formula  case  theory  remark  a_iso (63Cu, atom with the most spin, q = +2) [MHz]
Cu_i near the a-HfO2/a-InGaZn4O7 interface  1.7 Å into the amorphous InGaZn4O7 from interface 2, bonded to 4 O at charge +3, bonded to 3 O + 2 Zn at charge +1  hybrid DFT (HSE06)  one site in one model; the defect moves or rebonds away from this site; its depth differs with its charge; this method missed its lab check  -114.6